Calculations on PaUO5 (space group C2/c) with r2SCAN shifted to the HSE06 gap yield a RI (long-wavelength limit) of 2.00, an optical dielectric constant of 4.01, a refractive index at 589 nm of 2.04, a long-wavelength birefringence of 0.119, an optical anisotropy Δn (589 nm) of 0.124 and an Abbe's number of 37.
Calculations on KBa2AcO4 (space group P2/m) with r2SCAN shifted to the HSE06 gap yield a RI (long-wavelength limit) of 1.90, an optical dielectric constant of 3.60, a refractive index at 589 nm of 1.94, a long-wavelength birefringence of 0.042, an optical anisotropy Δn (589 nm) of 0.049 and an Abbe's number of 28.